DFT-PBEsol gives the (001) surface plane of Ge2 N1 Y4 [I4/mmm] (7.5 Å thick film) a WF of 2.88 eV.
r2SCAN+D3(BJ) gives the Mg_In defect (site 2 of 3) in ordered In0.375Ga0.25Al0.375As [P222] (substitution level 1/6) a substitutional energy of 0.17 eV.